* Nb4B2SnS (P-6m2), (11-20) surface, 4.9 Å film: DFT (LDA) calculated band gap 0.0 eV
* intermetallic YRh2Ga2 (P4/nmm, no. 129): PET-OMAD-S (machine-learned potential) (remark: without LO-TO splitting) top optical phonon 275 cm-1
* Nb2Se (niobium selenide) (P4/nmm, no. 129), sheet, 2L: r²SCAN+D3(BJ) calculated band gap 0.0 eV
* intermetallic Ti4Mo (I4/m, no. 87), (100) face, 10.7-Å-thick slab: HSEsol (remark: doubtful: it includes the strain energy of another functional's geometry) surface energy 2.7 J/m2
* PtPdSi (platinum palladium silicide) (Pnma, no. 62), gold incorporated on the palladium sublattice (Au(Pd)), sublattice concentration 1/8: DFT-HSE06 substitution energy 1.5 eV
* LaCrS3 (lanthanum chromium sulfide) (Pnma, no. 62), antimony incorporated on the sulfur sublattice (Sb(S)) (next to 2 Cr), sublattice concentration 1/24: DFT-PBEsol substitution energy 2.8 eV
* intermetallic Hf3FeRh2 (P4/mmm, no. 123), gold incorporated on the rhodium sublattice (Au(Rh)), sublattice concentration 1/8: DFT-PBEsol lattice constant a 3.190 Å, lattice constant c 9.705 Å, mean distance from the doped site to its 8 nearest neighbours 2.834 Å, change in volume per atom 1.114 %
* CaAg2Se2 (calcium silver selenide) (P-3m1, no. 164), cadmium incorporated on the silver sublattice (Cd(Ag)), sublattice concentration 1/12: DFT-HSE06 (remark: doubtful: the k-mesh, or the interpolation on it, may be too coarse) substitution energy 0.9 eV